Computed values

formula & system & functional & Si rise (t = 5.14 fs) [Å] & Si rise (t = 10.62 fs) [Å] & Si rise (t = 15.57 fs) [Å] & Si rise (t = 22.27 fs) [Å] & Si rise (t = 30.32 fs) [Å] & Si rise (t = 37.8 fs) [Å] \\
\hline
Si(111), with one CH3 on each top Si atom & recoil ejection of Si from the surface, kick along the outward normal to the Si atom, which has 4 Si-Si bonds to the surface and lies 3.09 Å below the highest atom, 1.15 nm² cell at 0 K, one trajectory after a recoil of 16.5 eV & r²SCAN molecular dynamics & 0.54 & 1.07 & 1.52 & 2.05 & 2.59 & 3.00 \\